DFT results

1. gaseous IrCp(CO)2⁺, doublet, cation of: dicarbonyl(cyclopentadienyl)iridium: ωB97X-D3(BJ) Ir partial atomic charge (Hirshfeld) 0.22 e, sum of Hirshfeld atomic charges over the C5H5 ligand 0.47 e, Hirshfeld charge per carbonyl ligand 0.15 e, unpaired spin population on iridium from Hirshfeld analysis 0.54, integrated spin density on the cyclopentadienyl moiety (Hirshfeld partitioning) 0.28, ρ_spin per CO ligand (Hirshfeld) 0.09